- CoCuSn4 (P4/mmm): PET-OMat-S (machine-learned potential) shear modulus (Hill average) 23.54 GPa, Young's modulus (Hill average) 62.75 GPa, elastic constant C11 92.02 GPa, elastic constant C12 60.07 GPa, elastic constant C13 39.51 GPa, elastic constant C33 101.3 GPa
- ordered Sr0.25Ca0.75Mg (P4/mmm), neutral antisite Ca on the Sr sublattice (Ca_Sr), 32-atom cell, from the pure elements: PET-MAD-S 1.6 (machine-learned potential) formation energy -0.1 eV
- Hf2PdAu3 (P4mm), Zr substituting for Hf (next to 9 Au and 1 Pd), 1 in 8: vdW-DF2 density of states within about 0.4 eV of the Fermi level 0.380 states/eV per atom
- Ga4AlN2P3, (11-20)-oriented film, about 7 Å thick (on the ordered crystal's own axes), with Sb for the outermost P: optB88-vdW theoretical smallest direct gap 1.129 eV